Ca5Ga3 (space group I4/mcm) / r2SCAN meta-GGA / density: 2.92 g/cm3 / energy relative to competing phases: 6 meV/atom / cohesive energy: 2.80 eV/atom / density of states at the Fermi energy: 0.54 per eV per atom
MnNi7 (space group Fm-3m) / r2SCAN meta-GGA / density: 8.92 g/cm3 / energy relative to competing phases: 17 meV/atom / cohesive energy: 4.54 eV/atom / density of states at the Fermi energy: 0.91 per eV per atom